Calculations on the etch step (*O)3SiCl + HF(g) + NH3(g) → (*O)2SiClF + *OH + NH3(g) (HF breaking the Si-O back bond, with NH3 as the proton's relay) on SiO2(101) (α-cristobalite, 4.9 Cl/nm²) (lateral cell size: 1.63 nm²) with rev-vdW-DF2//r2SCAN+rVV10 (remark: r2SCAN+rVV10 missed its lab check on barriers) yield an activation energy from the adsorbed state of 0.66 eV, a transition-state energy relative to the separated reactants of -0.28 eV and a reverse barrier from the adsorbed products of 0.15 eV.
With RPBE//r2SCAN+rVV10, we obtain for the etch step (*Ge)GeH2F + HF(g) + H2O(g) → *GeH + GeH2F2(g) + H2O(g) (HF breaking the last Ge-Ge back bond, with H2O as the proton's relay) on Ge(111):H (1 H per top Ge) (lateral cell size: 1.25 nm²) (remark: r2SCAN+rVV10 missed its lab check on barriers; a higher saddle may lie on the way; the saddle covers only part of the step) an activation energy from the adsorbed state of 1.43 eV, a transition-state energy relative to the separated reactants of 1.09 eV and a reverse barrier from the adsorbed products of 1.19 eV.
Calculations on the etch step (*N)2(*NH)SiF + HF(g) + NH3(g) → (*N)2SiF2···*NH2 + NH3(g) (HF adding across the Si-N back bond (to *NH), with NH3 as the proton's relay) on β-Si3N4 (0001) slab with 6.0 surface NH2 and 6.0 surface NH per square nanometer (in-plane supercell area: 1.50 nm2) with RPBE//r2SCAN+rVV10 (remark: r2SCAN+rVV10 missed its lab check on barriers) yield an E_a from the initial state of the path of 1.82 eV, a transition-state energy relative to the separated reactants of 1.19 eV, an E_a,rev (from an intermediate) of 0.98 eV and a max_(i<j) (E_j − E_i) along the reaction path, including desorption of 1.82 eV.
With RPBE//r2SCAN+rVV10, we obtain for the etch step (*Si)(*SiH)2Si• + CH2F2(g) → (*Si)(*SiH)2SiF + CH2F(g) (the dangling bond taking F from CH2F2) on Si(110):H (1 H per top Si) (lateral cell size: 1.25 nm²) (remark: r2SCAN+rVV10 missed its lab check on barriers; semilocal DFT tends to lower or remove radicals' barriers) an activation energy from the adsorbed state of 0.93 eV, a transition-state energy relative to the separated reactants of 1.02 eV, a reverse barrier from the adsorbed products of 1.40 eV and a ΔE_overall (maximum of later-state minus earlier-state energy, incl. desorption) of 1.02 eV.
Calculations on the etch step Cl2(g) → Cl (on a further Ge) + Cl (on a further Si), with the surface's Si-Ge parted (the first reaction of Cl2 near the Ge-Si back bond of (*Ge)(*Si)(*SiH)GeH) on H/Si0.5Ge0.5(100)-(2×1) at a coverage of one H on each dimer atom (at a site with one Ge that starts bonded to H at 1.54, Si at 2.40, Si at 2.46 and Ge at 2.44 Å, 1.22 nm² cell) with r2SCAN+rVV10 (remark: this method missed its lab check on barriers; another bond may react more easily; one random arrangement of the alloy) yield an activation energy from the adsorbed state of 0.36 eV, a transition-state energy relative to the separated reactants of 0.06 eV, a reverse activation barrier of 3.25 eV and an effective barrier (largest energy rise from an earlier to a later state along the pathway) of 0.36 eV.
Calculations on the ligand transfer O* + COCl2 → O-COCl* + Cl*, which hands Cl to a top Ti atom (originally bonded to 5 O) on bare rutile TiO2(110) (1.15 nm² cell) with rev-vdW-DF2//r2SCAN+rVV10 (remark: not checked against measurements; sensitive to the slab's thickness) yield an activation energy from the adsorbed state of 0.60 eV, a transition-state energy relative to the separated reactants of -0.12 eV, a reverse activation barrier, E_a,rev of 1.90 eV and an overall activation energy, taken as the largest climb from any state to a later one of 0.60 eV.
With HSE06-D3(BJ)//r2SCAN+rVV10, we obtain for the reaction O-H* + VO(OiPr)3 → O-VO(OiPr)2* + iPrOH (first ligand exchange) on hydroxylated monoclinic HfO2(-111), with 2.3 terminal OH and 2.3 bridging OH per nm² (1.31 nm² cell) (remark: r2SCAN+rVV10 missed its lab check on barriers) an activation energy from the adsorbed state of 0.52 eV and a transition-state energy relative to the separated reactants of -2.26 eV.
Calculations on the ligand transfer F* + Si(CH3)3(NMe2) → NMe2* + SiF(CH3)3, which hands NMe2 to a top In atom (originally bonded to 3 O and 3 F) on fluorine-terminated bixbyite-type In2O3(111) with a F surface density of 3.4 nm⁻² (in-plane supercell area: 1.78 nm2) with r2SCAN+rVV10 (remark: this method missed its lab check on barriers; a higher saddle may lie on the way; the barrier may be largely the molecule's release from another site; the reagent may bind far more strongly at the surface's O) yield an activation energy from the adsorbed state of 1.78 eV.
With rev-vdW-DF2//r2SCAN+rVV10, we obtain for the reaction O-H* + SiCl4 → O-SiCl3* + HCl (first ligand exchange) on hydroxylated wurtzite ZnO(10-10), with 3.0 terminal OH, 3.0 bridging OH and 3.0 H2O per nm² (1.34 nm² cell) (remark: r2SCAN+rVV10 missed its lab check on barriers; a barrierless path may exist; a higher saddle may lie on the way; a lower path may exist; the saddle covers only part of the step) a forward barrier from an intermediate state of 1.71 eV, a transition-state energy relative to the separated reactants of 0.46 eV and a reverse reaction barrier measured from an intermediate of 1.24 eV.
Calculations on the reaction Mg-O + H2 → Mg-H + H-O of one molecule with one Mg-O bond in vitreous MgSiO3 (a single bond of length 2.01 Å selected for low TS energy, target Mg bound to 4 O, departing O bound to 1 Si plus 3 Mg at 88°, 91° and 122° from the bond) with r2SCAN on r2SCAN+rVV10 geometries (remark: barely checked against measurements; a learned potential made the glass; other bonds change too; probably about 0.2 eV too low, to judge by coupled cluster on molecules; the search is unsure in glasses with a metal; a higher saddle may lie on the way) yield an energy barrier relative to the most stable pre-reaction complex at the bond of 0.85 eV.